DFT results

Compound  Space group  System  Method  Remark  Result
rhombohedral Cs4BeAs2  R-3m  -  GGA-PBEsol  doubtful  static dielectric constant ε_0 9.3
InGaAl2P4  I-42m  (100) surface, 5.6 Å film  r²SCAN+rVV10  -  electron affinity χ 4.21 eV
orthorhombic Al4CO4  Cmc21  -  HSE  -  calculated energy gap 5.22 eV
(100)-oriented tetragonal ordered In0.8Ga0.2As0.4Sb0.6 surface  I-4m2  8.9 Å film  AM05  -  electron affinity χ 3.86 eV